Co4Ti4Ge7 (space group I4/mmm) by r2SCAN → bulk elastic modulus 173 GPa